Computed values

Crystal  Space group  Method  Remark  Intrinsic c-axis conductivity normalised by the relaxation time τ at 300 K [×10¹⁸ per Ω m s]  Intrinsic c-axis conductivity normalised by the relaxation time τ at 600 K [×10¹⁸ per Ω m s]  Intrinsic c-axis conductivity normalised by the relaxation time τ at 900 K [×10¹⁸ per Ω m s]
SiSe  Cmc21  r²SCAN + spin-orbit coupling  The undoped crystal's own electrons and holes change the coefficient by 10 μV/K or more up to 10¹⁸ per cm³ at 600 K and up to 10¹⁹ at 900 K, and the second set's often at heavier doping and lower temperature too. Those values, of which some even have their sign reversed, hang on the gap, and on giving electrons and holes the same relaxation time. r2SCAN usually makes a gap too narrow. HSE06 gives these bands a gap of 1.01 eV  2.9e-05  0.033  0.45